Calculated properties

hcp Co (P63/mmc), dilute Zn solute
functional: DFT (r2SCAN)
heat of solution of Zn on Co's site: 0.30 eV
heat of solution of Zn on Co's site at saturation: 0.41 eV
change of volume by one atom of Zn on Co's site: 1.8 Å³